Computed values

- AlTi4CN2 in P6_3/mmc, no. 194: DFT-r2SCAN elastic constant C11 422 GPa, elastic constant C12 85.0 GPa, elastic constant C13 111 GPa, elastic constant C33 380 GPa, elastic constant C44 157 GPa
- SrWON2 in P1: DFT-r2SCAN elastic constant C44 75.4 GPa, elastic constant C55 71.8 GPa, elastic constant C66 104 GPa, elastic constant C14 -9.6 GPa, elastic constant C15 -6.4 GPa, elastic constant C16 0.2 GPa
- MnHf3 in Immm, no. 71: DFT-r2SCAN elastic constant C11 253 GPa, elastic constant C12 73.3 GPa, elastic constant C13 78.9 GPa, elastic constant C22 233 GPa, elastic constant C23 77.6 GPa, elastic constant C33 236 GPa
- AgCu3Sr4 in Pmm2, no. 25: DFT-r2SCAN elastic constant C11 55.6 GPa, elastic constant C12 22.3 GPa, elastic constant C13 21.6 GPa, elastic constant C22 47.8 GPa, elastic constant C23 21.6 GPa, elastic constant C33 35.1 GPa
- SnTi3N in Cmcm, no. 63: DFT-r2SCAN elastic constant C44 55.8 GPa, elastic constant C55 96.2 GPa, elastic constant C66 102 GPa
- Cu2CaO4 in I4_1/a, no. 88: DFT-r2SCAN elastic constant C11 188 GPa, elastic constant C12 72.0 GPa, elastic constant C13 92.3 GPa, elastic constant C33 361 GPa, elastic constant C44 63.6 GPa, elastic constant C66 43.1 GPa
- cesium hypophosphite in Pnma, no. 62: DFT-r2SCAN elastic constant C11 14.7 GPa, elastic constant C12 13.0 GPa, elastic constant C13 5.5 GPa, elastic constant C22 30.9 GPa, elastic constant C23 7.8 GPa, elastic constant C33 16.7 GPa
- Ca2La2Ru in P4/mmm: DFT-r2SCAN elastic constant C11 68.4 GPa, elastic constant C12 33.9 GPa, elastic constant C13 18.8 GPa, elastic constant C33 53.2 GPa, elastic constant C44 13.2 GPa, elastic constant C66 22.9 GPa